Simulation summary

| Formula | Symmetry | Case | Functional | Result |
|---|---|---|---|---|
| Gd2GeSi | Amm2 | -0.8% biaxial strain in the (001) plane | PET-OMat-S (machine-learned potential) | energy relative to the unstrained cell 1.578 meV/atom; mean in-plane stress, positive in tension -1.366 GPa |
| thortveitite (Sc<sub>2</sub>Si<sub>2</sub>O<sub>7</sub>) | - | +3% biaxial strain in the (001) plane, other dimensions held | rigid-ion Morse (force field) | energy relative to the unstrained cell 22.29 meV/atom; mean in-plane stress, positive in tension 9.410 GPa |
| Hf2ZrTiS8 | P2/m | -2% biaxial strain in the (001) plane | PBE+D3(BJ) | energy relative to the unstrained cell 9.544 meV/atom; mean in-plane stress, positive in tension -3.663 GPa |
| WMoO<sub>6</sub> | Amm2 | +0.8% biaxial strain in the (001) plane | PBE | energy relative to the unstrained cell 1.551 meV/atom; mean in-plane stress, positive in tension 2.158 GPa |
| Ti<sub>4</sub>TaC<sub>5</sub> | R-3m | -0.75% biaxial strain in the (0001) plane | GFN1-xTB (tight binding) | energy relative to the unstrained cell 1.713 meV/atom; mean in-plane stress, positive in tension -4.094 GPa |
| Cd3Zn3S4Se2 | P3m1 | -3% biaxial strain in the (0001) plane, other dimensions held | Stillinger-Weber (force field) | energy relative to the unstrained cell 22.61 meV/atom; mean in-plane stress, positive in tension -5.447 GPa |
| Fe | I4/mmm | -1.5% biaxial strain in the (001) plane | MEAM (force field) | energy relative to the unstrained cell 7.440 meV/atom; mean in-plane stress, positive in tension -5.623 GPa |
| tetragonal PbTiO3 | P4mm | +2% biaxial strain in the (001) plane | LDA | energy relative to the unstrained cell 7.148 meV/atom; mean in-plane stress, positive in tension 4.912 GPa |
| NbFeSr<sub>2</sub>O<sub>6</sub> | P4/mmm | +3% biaxial strain in the (110) plane | MACE-MPA-0 (machine-learned potential) | energy relative to the unstrained cell 18.35 meV/atom; mean in-plane stress, positive in tension 7.160 GPa |
| LaTa3O9 | C2/m | +1% uniaxial strain along [010] | PBEsol | energy relative to the unstrained cell 0.869 meV/atom; uniaxial stress, positive in tension 2.134 GPa |
| FePtNi6 | Cmcm | +1.5% biaxial strain in the (010) plane, other dimensions held | EAM (force field) | energy relative to the unstrained cell 6.566 meV/atom; mean in-plane stress, positive in tension 6.041 GPa |
| Al<sub>2</sub>PAs | R3m | +1.2% biaxial strain in the (0001) plane | WC | energy relative to the unstrained cell 3.228 meV/atom; mean in-plane stress, positive in tension 1.996 GPa |
| Ge<sub>3</sub>SiO<sub>8</sub> | C2 | -0.8% biaxial strain in the (010) plane | PET-MAD-S 1.6+D3(BJ) (machine-learned potential) | energy relative to the unstrained cell 0.276 meV/atom; mean in-plane stress, positive in tension -0.382 GPa |
| GeSi<sub>3</sub>O<sub>8</sub> | Cmmm | +1.6% biaxial strain in the (001) plane, other dimensions held | rigid-ion Morse (force field) | energy relative to the unstrained cell 7.679 meV/atom; mean in-plane stress, positive in tension 8.418 GPa |
| Sb2S3 | R-3m | +1.5% biaxial strain in the (0001) plane, other dimensions held | PBE+D3(BJ) | energy relative to the unstrained cell 4.085 meV/atom; mean in-plane stress, positive in tension 1.829 GPa |
| ZrHf<sub>3</sub>O<sub>8</sub> | Amm2 | -1.6% uniaxial strain along [100] | PBEsol | energy relative to the unstrained cell 2.212 meV/atom; uniaxial stress, positive in tension -3.985 GPa |